Au$_{2}$SnBi in Pmmn, (100)-oriented surface, slab thickness = 6.6 Å | vdW-DF3-opt1 (remark: doubtful: it includes the strain energy of another functional's geometry) | surface energy γ: 0.76 J/m²
BeZnSe2 in Pmn21, (010) surface, 7.6 Å film | r²SCAN+rVV10 (remark: doubtful: it includes the strain energy of another functional's geometry) | surface energy γ: 0.60 J/m²
CdZn2S3 in Imm2, (100) surface, 9.7 Å film | HSE06 | surface energy γ: 0.43 J/m²
SrCuPtGe2 in I-4m2, (100) surface, 8.6 Å film | PBEsol | surface energy γ: 0.98 J/m²
BeZnTe$_{2}$ in Pna2$_{1}$, (010)-oriented surface, slab thickness = 16.5 Å | r²SCAN | surface energy γ: 0.32 J/m²
Ca$_{2}$FeReO$_{6}$ in P2$_{1}$/c, (010)-oriented surface, slab thickness = 8.3 Å | LDA (remark: doubtful: it includes the strain energy of another functional's geometry) | surface energy γ: 1.57 J/m²
Ba$_{2}$GaSn$_{6}$ in Fm$\bar{3}$m, (110)-oriented surface, slab thickness = 7.2 Å | PET-OMAD-S (machine-learned potential) | surface energy γ: 0.39 J/m²
Co2ZnGe in P4/mmm, (110) surface, 4.0 Å film | HSE06 (remark: doubtful: it includes the strain energy of another functional's geometry) | surface energy γ: 0.31 J/m²